First-principles data

compound  space group  case  method  remark  result
Y2CTe  P63/mmc  (10-12) surface  r2SCAN  -  surface formation energy 0.95 J m-2
Mg5ZnN4  Pmmn  -  HSE06  -  magnetic moment per atom 0.00 μ_B/atom
FeNi31  I4/mmm  -  r2SCAN  -  calculated energy band gap 0.00 eV
Ba8AgGa2  C2/m  -  r²SCAN+rVV10  -  shear modulus μ 9 GPa; elastic modulus 22 GPa
La2PdCu3  Pmma  -  r2SCAN  -  heat of formation -0.39 eV per atom
Bi8ZrAs7S24  P1  -  r²SCAN+rVV10  -  calculated energy band gap 0.00 eV
β-gallium(III) selenide  -  -  G0W0 from r²SCAN (with r²SCAN's spin-orbit coupling added)  -  calculated direct bandgap E_g,dir (G0W0 with SOC) 2.43 eV; calculated difference between the direct and fundamental band gaps (G0W0+SOC) 0.00 eV
La3Ga  Pm-3m  (211) surface  r2SCAN  -  electron work function 2.85 eV
ordered Ba0.2Sr0.8O  C2/m  -  r2SCAN  -  calculated minimum direct band gap 3.45 eV
CaTe2O5  P2_1/c  -  r2SCAN  -  mass per unit volume 4.56 g/cm3; E_hull (compound itself excluded from the hull) -15 meV atom⁻¹; cohesive energy 4.36 eV per atom
Tl2PbBi  P4mm  (110) facet  PBEsol  -  surface formation energy 0.35 J m-2
KAu31S16  R-3m  (01-15) facet  r2SCAN  may be polar  surface formation energy 0.47 J m-2
BaAl2Se4  Cccm  -  r2SCAN  -  heat of formation -1.53 eV per atom
Tl3AsO4  P63  -  r2SCAN  -  heat of formation -1.19 eV per atom
Sb3AsTe3  R3m  -  r2SCAN  -  heat of formation -0.06 eV per atom
Ti3IrN  Cmcm  (011) facet  PBEsol  -  electron work function 3.93 eV
ScTi3N  Pm-3m  -  r2SCAN  -  mass per unit volume 4.38 g/cm3; E_hull (compound itself excluded from the hull) 167 meV atom⁻¹; cohesive energy 5.29 eV per atom; DOS at the Fermi level 0.63 per eV per atom
Cd4Te2SeS  I-42m  -  HSE06 with spin-orbit coupling  -  difference between the direct and fundamental band gaps (HSE06+SOC) 0.00 eV; HSE06 band gap reduction due to spin-orbit coupling 0.24 eV
Ba3Al2Si2  Immm  (001) surface  RPA, on RPBE's structures  -  ΔE_ads of CO at the RPA level -0.28 eV
ordered Mg0.25Cd0.75Te  P-43m  -  r²SCAN+rVV10  -  mass per unit volume 5.27 g/cm3; E_hull (compound itself excluded from the hull) 2 meV atom⁻¹; cohesive energy 2.61 eV per atom
Sc4HfN4  Cm  -  r2SCAN  -  heat of formation -1.92 eV per atom
Li2ZnSnS4  I-4  -  r2SCAN  -  magnetic moment per atom 0.00 μ_B/atom
pyrochlore Lu2V2O7  -  double counting: following, kelvin: 1000  r²SCAN+DMFT at 1000 K, paramagnetic  -  maximum persistent local magnetic moment along one axis in the paramagnetic state (DMFT) 0.98 Bohr magnetons
Lu24Cu7VO48  P1  -  r²SCAN+U  the magnetic order is undecided  magnetic moment per atom 0.03 μ_B/atom
Ca2Zn7  R-3m  -  r2SCAN  -  mass per unit volume 5.56 g/cm3; E_hull (compound itself excluded from the hull) 6 meV atom⁻¹; cohesive energy 1.88 eV per atom; DOS at the Fermi level 0.31 per eV per atom
Li6UPd12  R-3  -  r2SCAN  the magnetic order is undecided  magnetic moment per atom 0.00 μ_B/atom
La3Sn  Pm-3m  (221) surface  r2SCAN  on (221), with the saddle 0.21 eV below the gas  ΔE‡_diss from NH3(g) (r²SCAN) 0.00 eV
Rb3SbSe3  P2_13  (100) facet, atoms: as cut  r²SCAN+rVV10  -  E_vac − E_VBM (semilocal DFT) 4.26 eV; semilocal EA 1.62 eV
Na2Pb3Br8  R-3m  -  r²SCAN+rVV10  -  V/N 34.9 Å3/atom
MgCd2Se3  Cmc2_1  -  HSE06  -  calculated energy band gap 2.28 eV
Ca8TiNb6MoO24(O2)4  P1  NSP calculation  r2SCAN  -  heat of formation -2.82 eV per atom
Co13Ni2  P-1  (001) facet  r2SCAN  -  molecular H2O adsorption energy (DFT, r2SCAN) -0.50 eV